DFT results

| Compound | System | Functional | Remark | E$_{t}$ − E$_{v}$ (0/-1), GaN [eV] |
|---|---|---|---|---|
| interstitial H near the interface of Al2O3 on GaN(0001) | 0.8 Å into the GaN from interface 2, the N face, (000-1), of GaN against Al2O3, bonded to 1 N at charge +1, bonded to 3 Al at charge -1 | TASK | one site in one model; a metastable level in HSE06; the H stays a proton, with its electrons on the stack's own atoms; its depth differs with its charge; the same calculation in HSE06 missed its lab check | 0.55 |